Calculated properties

Formula & System & Theory & Remark & Shift of the top interface's electron barrier from the stoichiometric interface's [eV] \\
\hline
short-circuited TiN(111)/Hf0.5Zr0.5O2(001)/TiN(111) capacitor with a polar Pca2_1 film and Ti-terminated electrodes & 8 cation planes thick, ordered alloy, rock-salt TiN strained to fit the film, abrupt single-domain model, polarization counted from cubic fluorite, with Zr in place of all the outermost cations at its top interface, polarized toward the top interface & PBEsol on r2SCAN+rVV10 geometries & not checked against measurements; electrons in the film probably pin an interface's barrier; the reference film became distorted at an interface & 0.01 \\
Mo/o-ZrO2/Mo stack in short circuit ((001)-oriented Pca2_1 film, (110)-oriented metal) & 8 cation planes thick, bcc Mo strained to fit the film, abrupt single-domain model, polarization counted from cubic fluorite, with 1/2 H added for each outermost cation at its top interface, polarized away from the top interface & RPBE on r2SCAN+rVV10 geometries & not checked against measurements & 0.13 \\
W/o-ZrO2/W stack in short circuit ((001)-oriented Pca2_1 film, (110)-oriented metal) & 8 cation planes thick, bcc W strained to fit the film, abrupt single-domain model, polarization counted from cubic fluorite, with 1 O removed for each outermost cation at its top interface, polarized toward the top interface & RPBE on r2SCAN+rVV10 geometries & not checked against measurements & -1.30 \\
hexagonal wurtzite Al0.67Sc0.33N(0001) slab between the Ti-terminated (111) surfaces of two TiN electrodes shorted together & 8 cation planes thick, ordered alloy with zigzag chains of the rarer cation, rock-salt TiN strained to fit the film, abrupt single-domain model, with 1/3 H added for each outermost cation at its top interface, polarized toward the top interface & r2SCAN+rVV10 & not checked against measurements; the electrode is strained by up to 5.6% & -0.32 \\
Ru/o-HfO2/Ru stack in short circuit ((111)-oriented Pca2_1 film, (0001)-oriented metal) & 6 cation planes thick, hcp Ru strained to fit the film, abrupt single-domain model, polarization counted from cubic fluorite, with 1/2 O removed and 1/2 F added for each outermost cation at its top interface, polarized toward the top interface & r2SCAN+rVV10 & not checked against measurements & -0.11 \\
short-circuited TiN(111)/HfO2(001)/TiN(111) capacitor with a polar Pca2_1 film and Ti-terminated electrodes & 8 cation planes thick, rock-salt TiN strained to fit the film, abrupt single-domain model, polarization counted from cubic fluorite, with 1/2 O removed for each outermost cation at its top interface, polarized away from the top interface & r2SCAN+rVV10 & not checked against measurements & 0.11 \\
RuAl(110)/FE-Hf0.5Zr0.5O2(001) (Pca2_1)/RuAl(110) junction at zero bias (short circuit) & 8 cation planes thick, ordered alloy, CsCl-type RuAl strained to fit the film, abrupt single-domain model, polarization counted from cubic fluorite, with 1/2 O removed and 1/2 F added for each outermost cation at its top interface, polarized toward the top interface & RPBE on r2SCAN+rVV10 geometries & not checked against measurements & 0.53 \\
Mo/o-Hf0.5Zr0.5O2/Mo stack in short circuit ((001)-oriented Pca2_1 film, (110)-oriented metal) & 8-cation-layer ordered-alloy film, bcc-Mo electrodes strained to the film lattice, monodomain, sharp interfaces, P relative to cubic fluorite, topmost cation layer fully substituted with Y, 1/2 O vacancies at the top interface per cation in that layer, P pointing toward the top electrode & LDA on r2SCAN+rVV10 geometries & not checked against measurements & -0.56 \\